DFT results

compound & symmetry & theory & result \\
\hline
MgZn$_{5}$Ti$_{12}$O$_{30}$ & P1, #1 & r2SCAN meta-GGA & K$_{0}$ 180 GPa \\
KBa$_{3}$SrSiS$_{4}$ & I-4, #82 & r2SCAN meta-GGA & E$_{form}$ -1.91 eV atom⁻¹ \\